Computed values

SrTiO3 (perovskite, 8 f.u. cell, 4 Ba in place of Sr), one quasi-random cell, (111) film at +2% biaxial strain, space group Cc | HSE06 on r²SCAN+rVV10 geometries (remark: not checked against measurements; for one orientation of the dopants) | calculated band gap: 3.79 eV
gas-phase dissociation CF3COMe⁻ → CF3C(O)CH2⁻ + H, parent molecule: 1,1,1-trifluoroacetone | ωB97M-V//ωB97X-D3(BJ) (remark: not checked against measurements) | dissociation energy at 0 K: 1.68 eV
V_O-2H complex in a-InZnO with In:Zn = 1:5 | HSE06 (remark: a learned potential made the glass; not checked against measurements; the RPA puts such levels lower in energy) | standard deviation over sites of the transition level (+2/0): 0.15 eV | standard deviation over sites of the transition level (+2/0, after any downhill hop at each charge): 0.15 eV
amorphous Ga2O3, Ga atom (bonded to 4 O; 2.39 Å from the defect) at an O vacancy holding two H (charge +2; as one H on metal and a hydroxyl; the missing O was bonded to 3 Ga; nearest metals Ga at 1.8 Å, Ga at 1.8 Å, Ga at 2.6 Å, Ga at 3.1 Å and Ga at 3.5 Å) | r2SCAN (remark: such values missed their lab check; a learned potential made the glass) | quadrupole coupling C_Q of ⁷¹Ga: -19.5 MHz | field-gradient asymmetry η: 0.70
Pd_3 cluster on α-cristobalite SiO2(101) with 4.9 single silanols per nm², without surface reaction | r²SCAN+rVV10 (remark: this method missed its lab check; rests on an intact structure that is metastable against reacting with the surface; the flat form isn't level) | energy of the heaped or upright form less the flat-lying form: -0.08 eV
Ru (P63/mmc), under a constant hydrostatic tension of 2 GPa, in shear on (0001) along [1-100], other stresses relaxed, stress and strain counted from the hydrostatic state | r2SCAN | distance between the Ru-Ru neighbours that the load stretches most (at 14% shear strain): 2.947 Å | distance between the Ru-Ru neighbours that the load stretches most (at 17.5% shear strain): 3.128 Å
ordered Hf0.5Zr0.5O2 (Cmmm, orthorhombic), interstitial As atom (As_i), at the chemical-potential limit giving the lowest formation energy, Δμ(As) = 0 eV (elemental reference) | r²SCAN with HSE06 band edges (remark: a lower state may be missing; not checked against measurements) | formation energy with Fermi level at valence band top (charge +2): -0.63 eV | formation energy with Fermi level at valence band top (charge +1): 2.49 eV | formation energy with Fermi level at valence band top (charge 0): 6.32 eV | formation energy with Fermi level at valence band top (charge -1): 9.28 eV | formation energy with Fermi level at valence band top (charge -2): 13.72 eV | formation energy with Fermi level at valence band top (charge -3): 16.67 eV
formation of SiH3(OH) and SiH(OH)(OSiH3)2 from H2O and SiH(OSiH3)3 in aqueous solution, 1 M undissociated species in pure water, implicit solvent only | r²SCAN-D4/SMD//B3LYP-D4 (remark: checked against only a few measurements) | Gibbs energy of reaction at 25 °C: 5.9 kJ/mol
gas-phase dissociative ionization e⁻ + MgEt(NH2) → Mg(NH2) + C2H5⁺ + 2 e⁻ | CCSD(T)//ωB97X-D3(BJ) (remark: not checked against measurements) | thermochemical threshold energy at 0 K: 10.54 eV
reaction RhCp(CO)2* → Rh(CO)2* + (Cp)* on Rh(111) precovered with 12.7 H per nm², 1.57 nm² surface supercell | RPBE//rev-vdW-DF2 (remark: DFT didn't follow the whole path; the clean surface's value is doubtful; it binds differently on the clean surface) | energy of the transition state less that on the clean surface, both relative to the gas: 0.99 eV
Sc3MgRu2 (P4/mmm, tetragonal), r2SCAN-optimized geometry | LAK + Boltzmann transport with a constant relaxation time (remark: the same calculation in r2SCAN missed its lab check on Hall coefficients for a constant mean free path) | ordinary weak-field Hall coefficient at 295 K (negative if electron-like) (field along a): 2.71 ×10⁻¹⁰ m³/C | ordinary weak-field Hall coefficient at 295 K (negative if electron-like) (field along c): -0.056 ×10⁻¹⁰ m³/C | ordinary weak-field Hall coefficient at 295 K (negative if electron-like) (averaged over directions): 1.79 ×10⁻¹⁰ m³/C
LiAl (Fd-3m), Al on Li's site paired with one Li vacancy | r²SCAN + transition-state theory with r²SCAN vibrations (remark: this method missed its lab check on diffusion in compounds) | log10 of the defect's own diffusion coefficient in cm²/s at 300 °C: -5.0
polar o-Hf0.5Zr0.5O2 with 6.25% of the cations replaced by Er and 1.56% of the O sites left vacant as compensation, film orientation (001), -2% biaxial strain, Hf15Zr15Er2O63 simulation cell, one quasi-random structure | r²SCAN+rVV10 (remark: not checked against measurements; 4f levels left out) | calculated band gap (counting any defect levels): 3.79 eV
amorphous In-Ga-Zn-O (In:Ga:Zn = 2:1:3), O atom (neighbours Zn at 1.92 Å (which has 4 O), Zn at 1.94 Å (4 O), Ga at 1.95 Å (5 O), Zn at 2.05 Å (5 O); 2.42 Å from the defect) at interstitial H (charge -1; as H on metal; nearest metals Ga at 1.6 Å, Ga at 2.0 Å, Zn at 2.6 Å, Zn at 3.1 Å and In at 3.3 Å) | r2SCAN (remark: such values missed their lab check; a learned potential made the glass; usually not the lowest form at this charge; the sign means little, as η is near 1) | quadrupole coupling C_Q of ¹⁷O: -2.61 MHz | field-gradient asymmetry η: 0.93
cubic diamond (C), substitutional Mn dopant, charge +1, 2 unpaired electrons, no free-carrier scattering | HSE06 (partly with r²SCAN force constants) + T-matrix and Boltzmann transport (remark: the same calculation in r2SCAN missed its lab check on dopants that give free carriers; leaves out scattering by the defect's spin or reorientation; from a small supercell, whose images affect the defect strongly) | lattice thermal conductivity at 300 K (1e17 defects/cm³): 2590 W/(m K) | lattice thermal conductivity at 300 K (1e18 defects/cm³): 2430 W/(m K) | lattice thermal conductivity at 300 K (1e19 defects/cm³): 1710 W/(m K) | lattice thermal conductivity at 300 K (1e20 defects/cm³): 631 W/(m K)
[Sr(NH2OH)(H2O)7]²⁺ in aqueous solution, dodecahedral, singlet, ligand bound by 1 amine N, protonated at O on N; ligand, in any protonation state: hydroxylamine | ωB97M-V/SMD//B3LYP-D4 with no outer waters | Wiberg bond order from Sr to the ligand's amine N: 0.06 | lowest Wiberg bond order from Sr to water: 0.04 | highest Wiberg bond order from Sr to water: 0.05
gas-phase ion-pair formation e⁻ + SnMe2(SiH3) → SnMe(SiH3)⁺ (rearranged) + CH3⁻ + e⁻ | B2GP-PLYP-D3(BJ)//ωB97X-D3(BJ) (remark: not checked against measurements) | thermochemical threshold energy at 0 K: 8.84 eV
gaseous Sn(O)Me⁺, singlet, rearranged, cation of: methyloxotin | ωB97X-D3(BJ) | Hirshfeld charge on the Sn atom: 1.03 e | Hirshfeld charge on the O atom: -0.28 e
gas-phase reaction AlCl3(AsH3) → AlCl3 + AsH3 | a collision-limit estimate on ωB97M-V//PBE0-D3(BJ) (remark: not checked against measurements) | log10 of an upper bound on the high-pressure rate constant in s⁻¹ (200 °C): 10.6 | log10 of an upper bound on the high-pressure rate constant in s⁻¹ (300 °C): 11.7 | log10 of an upper bound on the high-pressure rate constant in s⁻¹ (400 °C): 12.5
gaseous Ru(EtCp)2, name: bis(ethylcyclopentadienyl)ruthenium | r²SCAN-D4//ωB97X-D3(BJ) (remark: an electronic state is unsure) | vertical ionization energy: 6.97 eV
4-atom Ir cluster on TiN(111), with a full layer of O in the places of the next N, and H on one O in three, lowest-energy isomer identified, without surface reaction | PBEsol (remark: the same calculation in r2SCAN+rVV10 missed its lab check; a larger cell may hold a lower, longer shape; rests on an intact structure that is metastable against reacting with the surface; an idealized termination) | energy per atom relative to the bulk metal: 3.53 eV | binding energy per atom against free atoms (positive if bound): 4.84 eV | energy to split into adsorbed clusters of 2 and 2 atoms: 4.53 eV
aqueous-phase Si–O bond scission in the SiO2 cluster model Si(OSiH3)(OH)2-OSiH3 by HF in the presence of acetic acid, 3 additional explicit water molecules, 1 M preassociated etchant, associative pathway | ωB97M-V/SMD//B3LYP-D4 (remark: this method missed its lab check) | gas-phase electronic part of the Gibbs energy barrier at 25 °C: -29.0 kJ/mol | continuum solvation part of the Gibbs energy barrier at 25 °C: 3.3 kJ/mol | zero-point part of the Gibbs energy barrier at 25 °C: 14.5 kJ/mol | thermal enthalpy part of the Gibbs energy barrier at 25 °C: -5.1 kJ/mol | entropic (-TΔS) part of the Gibbs energy barrier at 25 °C: 70.6 kJ/mol
pair of neutral Mn and Cs atoms in vacuum, lowest-lying state found, classical elastic scattering, repulsive part of the interaction, vs. relative kinetic energy | scalar-relativistic r²SCAN (remark: not checked against measurements) | momentum-transfer cross section (at 100 eV): 4.51 Å² | momentum-transfer cross section (at 300 eV): 2.80 Å² | momentum-transfer cross section (at 1000 eV): 1.51 Å² | momentum-transfer cross section (at 3000 eV): 0.792 Å²
Pt2Al3 (P-3m1, trigonal), r2SCAN-optimized geometry | LAK + Boltzmann transport with a constant mean free path (remark: the same calculation in r2SCAN missed its lab check) | ordinary weak-field Hall coefficient at 295 K (negative if electron-like) (field along a): 4.12 ×10⁻¹⁰ m³/C | ordinary weak-field Hall coefficient at 295 K (negative if electron-like) (field along c): 4.86 ×10⁻¹⁰ m³/C | ordinary weak-field Hall coefficient at 295 K (negative if electron-like) (averaged over directions): 4.37 ×10⁻¹⁰ m³/C